1. ordered MgS0.5Te0.5 in Cm, No. 8, (0 1 0)-oriented surface, 10.8 Å film: r²SCAN E_vac − E_CBM 3.03 eV
2. CsCdBr3 in P63/mmc, (10-10) surface, 6.6 Å film: PBE0@PBE E_vac − E_CBM 1.83 eV
3. PbCl2-type calcium difluoride, (0 1 0)-oriented surface, 3.6 Å film: GGA-PBEsol E_vac − E_CBM 1.60 eV
4. GeAsSe, neutral selenium antisite on the germanium site (site 1 of 2) in a sheet, 24-atom cell: GGA-PBE (remark: doubtful) E_vac − E_CBM 4.20 eV
5. rock-salt CsF in Fm-3m, (110) surface, 10.5 Å film: HSE06@PBE E_vac − E_CBM 0.69 eV
6. 3R-tungsten(IV) sulfide in R3m, No. 160, 2D slab, 4 layers: r²SCAN+rVV10 (remark: doubtful) E_vac − E_CBM 3.97 eV
7. ordered MoS0.5Se1.5 in Cm, No. 8, 2D slab, 1 layer: LDA (remark: doubtful) E_vac − E_CBM 3.98 eV
8. In2MoO6 in P42/mnm, No. 136, (0 0 1)-oriented surface, 19.3 Å film: r²SCAN E_vac − E_CBM 3.35 eV
9. GeBiSbTe4 in R3m, No. 160, 2D slab, 2 layers: MS2 (remark: doubtful) E_vac − E_CBM 4.20 eV
10. MoSeTe in R3m, No. 160, 2D slab, 1 layer: PBE+D3(BJ) (remark: doubtful) E_vac − E_CBM 4.11 eV
11. Tl2CO in P3m1, No. 156, (11-20)-oriented surface, 7.7 Å film: GGA-PBE E_vac − E_CBM 4.99 eV
12. PbZnS2 in Cm, No. 8, (0 1 0)-oriented surface, 7.6 Å film: PBE0@PBE (remark: doubtful: the cells may differ in a second way, such as a distortion that only some of them made, so their differences needn't come from the stated change) E_vac − E_CBM 2.60 eV
13. Pt3SeS5 in R3, No. 146, 2D slab, 2 layers: r²SCAN+rVV10 (remark: doubtful) E_vac − E_CBM 5.04 eV
14. ordered GaSe0.5S0.5, neutral vacancy on the sulfur sublattice in a sheet, 32-atom cell: PBE+D3 E_vac − E_CBM 4.61 eV
15. Ge4STeSe2, sheet: GGA-PBEsol (remark: doubtful) E_vac − E_CBM 3.39 eV
16. anatase titanium(IV) oxide, (1 1 0)-oriented surface, 4.0 Å film: GGA-PBE E_vac − E_CBM 4.13 eV [measured: TiO2 (anatase, I41/amd): electron affinity = 3.9 eV]
17. ordered CrOBr0.5Cl0.5, 2D slab: PBE+U E_vac − E_CBM 4.84 eV
18. Li4AuCuSb2 in R3m, No. 160, (11-20)-oriented surface, 4.5 Å film: LDA E_vac − E_CBM 2.91 eV
19. Ba3In2O6 in I4/mmm, No. 139, (1 0 1)-oriented surface, 4.1 Å film: GGA-PBEsol E_vac − E_CBM 3.28 eV
20. Al3P2As in P3m1, No. 156, (11-20)-oriented surface, 3.9 Å film: HSE E_vac − E_CBM 3.49 eV
21. indium monochloride (InCl) in Cmcm, No. 63, (1 0 0)-oriented surface, 8.6 Å film: HSE06@PBE E_vac − E_CBM 3.19 eV
22. CaZn2Sb2 in P-3m1, No. 164, (11-20)-oriented surface, 6.7 Å film: GGA-PBE E_vac − E_CBM 3.54 eV
23. ordered Sc0.25In0.5Al0.25N, (010)-oriented slab, about 8 Å thick (on the ordered crystal's own axes), with As for the outermost N: GGA-PBE E_vac − E_CBM 4.41 eV
24. GaTeCl in Pnnm, No. 58, 2D slab, 1 layer: PBEsol+D3(BJ) E_vac − E_CBM 3.95 eV